Cl1 Se2 (No. 12) | rVV10 | formation enthalpy -0.21 eV per atom
Cu1 Eu1 F1 S1 (No. 129) | SevenNet-l3i5 (machine-learned potential) | formation enthalpy -2.04 eV per atom
Al4 C4 Si1 (No. 186) | PBEsol | lowest Γ-point phonon frequency excluding acoustic modes (imaginary reported as negative) 80.60 cm-1 | orientationally averaged electronic relative permittivity ε_r,∞ 7.942 | orientationally averaged refractive index in the long-wavelength limit 2.818 | Δn (n_e − n_o) 0.217
L12 Pt3Ni (Pm-3m) | vdW-DF-C09 (remark: doubtful) | DOS spin polarization near E_F -43.85 %
CsBe4As3 (P4/mmm) | PET-OMAD-S (machine-learned potential) | elastic stiffness c44 33.75 GPa | ν_VRH 0.217 | longitudinal wave velocity of the polycrystalline aggregate 4.606 km s⁻¹ | transverse sound velocity v_t of the polycrystalline aggregate 2.770 km s⁻¹ | θ_D^el 347.2 K
Al1 Au2 (No. 36) | rVV10 | mean density of states in a window of roughly ±0.2 eV centred on E_F 0.295 states/eV per atom
Ag1 In1 Ni1 (No. 74) | HISS | mean density of states in a window of roughly ±0.2 eV centred on E_F 0.310 states/eV per atom
Ba2 Co1 Sn1 (No. 160) | vdW-DF-cx (remark: doubtful) | formation enthalpy -0.07 eV per atom
Ti2FeIr2PdAl2 (P-4m2), +2% biaxial strain in the (001) plane | r2SCAN | calculated energy gap 0.00 eV
Ag1 F6 K2 Rh1 (No. 225) | r2SCAN | largest normal-mode wavenumber at the simulation cell's Brillouin-zone center 523.8 cm-1
Be4 O1 Se3 (No. 215), lattice fixed to that of Be4S3O | PBEsol | lowest Γ-point phonon frequency excluding acoustic modes (imaginary reported as negative) 137.7 cm-1 | orientationally averaged electronic relative permittivity ε_r,∞ 6.565 | orientationally averaged refractive index in the long-wavelength limit 2.562 | Δn (n_e − n_o) 0.000
B2 Ga1 N1 Sb2 (No. 156) | PBEsol | bulk elastic modulus 104 GPa